{"formula": "Al5GaBe2Si2N10", "sg": "P21, no. 4", "xc": "r²SCAN with spin-orbit coupling", "VB-edge spin splitting Δv from r2SCAN [meV]": 5, "linear spin-splitting coefficient at the valence band maximum (r2SCAN) [eV Å]": 0.11, "r2SCAN Rashba fraction of the VBM spin texture [%]": 73, "r2SCAN share of the spin texture along one axis near the VBM [%]": 94, "r2SCAN overall share of valence-band-edge spins along a single axis [%]": 93}